{"formula": "Mg3InGa3", "sg": "C2/m, #12", "xc": "DFT (r2SCAN)", "electron occupation of the 4p subshell per gallium atom": 2.7, "occupied Ga 4p band center relative to the Fermi level [eV]": -2.82}
{"formula": "ThH2I2", "sg": "R-3m, #166", "xc": "r2SCAN+rVV10", "electron occupation of the 6d subshell per thorium atom": 2.4, "electron occupation of the 5f subshell per thorium atom": 0.7, "mean energy of the filled thorium 5f states measured from the valence band edge [eV]": -1.26, "electron occupation of the 1s subshell per hydrogen atom": 1.1, "mean energy of the filled hydrogen 1s states measured from the valence band edge [eV]": -2.95, "electron occupation of the 5p subshell per iodine atom": 5.1}
{"formula": "Y8AuGe5", "sg": "I-4", "xc": "DFT (r2SCAN)", "electron occupation of the 4p subshell per germanium atom": 3.3, "occupied Ge 4p band center relative to the Fermi level [eV]": -1.92}
{"formula": "BaGa2Al2", "sg": "P4/nmm, #129", "xc": "DFT (r2SCAN)", "electron occupation of the 3p subshell per aluminum atom": 2.2, "occupied Al 3p band center relative to the Fermi level [eV]": -3.40}
{"formula": "La2Ag5Zn12", "sg": "R-3m, #166", "xc": "DFT (r2SCAN)", "electron occupation of the 5d subshell per lanthanum atom": 3.1, "occupied La 5d band center relative to the Fermi level [eV]": -1.96, "electron occupation of the 4f subshell per lanthanum atom": 0.2, "occupied La 4f band center relative to the Fermi level [eV]": -1.62, "electron occupation of the 4d subshell per silver atom": 9.8, "occupied Ag 4d band center relative to the Fermi level [eV]": -5.26}
{"formula": "CaLu2O4", "sg": "Pnma, #62", "xc": "DFT (r2SCAN)", "electron occupation of the 5d subshell per lutetium atom": 1.3, "mean energy of the filled lutetium 5d states measured from the valence band edge [eV]": -2.69, "electron occupation of the 4f subshell per lutetium atom": 14, "mean energy of the filled lutetium 4f states measured from the valence band edge [eV]": -1.70, "electron occupation of the 2p subshell per oxygen atom": 5.0, "mean energy of the filled oxygen 2p states measured from the valence band edge [eV]": -2.08}
{"formula": "C14H13N3O4S", "sg": "P-1", "xc": "r2SCAN+rVV10", "electron occupation of the 2p subshell per carbon atom": 2.8, "mean energy of the filled carbon 2p states measured from the valence band edge [eV]": -4.76, "electron occupation of the 1s subshell per hydrogen atom": 0.7, "mean energy of the filled hydrogen 1s states measured from the valence band edge [eV]": -5.77, "electron occupation of the 2p subshell per oxygen atom": 4.6, "mean energy of the filled oxygen 2p states measured from the valence band edge [eV]": -3.75}
{"formula": "Ba2Ir2Sn", "sg": "C2/c", "xc": "DFT (r2SCAN)", "electron occupation of the 5p subshell per barium atom": 6.0, "occupied Ba 5p band center relative to the Fermi level [eV]": -13.58, "electron occupation of the 5d subshell per iridium atom": 8.4, "occupied Ir 5d band center relative to the Fermi level [eV]": -2.25, "electron occupation of the 5s subshell per tin atom": 1.6, "occupied Sn 5s band center relative to the Fermi level [eV]": -7.59}